DFT results

Crystal & Symmetry & System & measured & Functional & Remark & Result \\
\hline
NiMn & R-3m & - & - & PBEsol & - & net magnetic moment μ 0.00 μ_B/atom \\
spinel titanium disulfide & - & +1.5% biaxial strain parallel to (001) & - & PET-OMAD-S+D3(BJ) (machine-learned potential) & - & lowest optical-branch frequency at the BZ center (negative for an imaginary mode) 112.6 cm-1 \\
Fe$_{2}$BiTiO$_{6}$ & R3, rhombohedral & sheared by +3.38% between the [11$\bar{2}$0] and [0001] axes & - & r2SCAN & not the ground state & largest local magnetic moment (spin contribution) 3.956 μ_B \\
zinc chloride & R$\bar{3}$m, rhombohedral & - & ZnCl2 (distorted CdI2 type): bulk modulus = 45 GPa (high-pressure form) & optB88-vdW & - & bulk modulus 32 GPa \\
InPd$_{6}$Fe & P4/mmm, tetragonal & using the FePd$_{6}$Au cell parameters & - & PW91 & - & computed band gap E$_{g}$ 0.00 eV \\
YGe2SbS5 & - & sheet & - & PET-MAD-S 1.6 (machine-learned potential) & - & formation energy -0.79 eV/atom \\
Nb$_{3}$TiCN$_{3}$ & P4/mmm, tetragonal & +2% biaxial strain in (001), no Poisson relaxation & - & PBEsol & - & computed band gap E$_{g}$ 0.00 eV \\
rhombohedral AlBiO$_{3}$ & R3c, rhombohedral & - & - & RPBE & - & computed lowest direct band-gap energy E$_{dir}$ 2.918 eV \\